Simulation summary

* N on O's site in amorphous InGaZnO4 (cooled at 3 K/ps), at an O site originally bonded to Ga at 1.87 Å, Zn at 2.06 Å, In at 2.12 Å: DD-PBE0 (remark: a learned potential made the glass; not checked against measurements, and a related check on crystals missed; a single hole may be bound too weakly; one site in one model) correlation energy U including structural relaxation -0.23 eV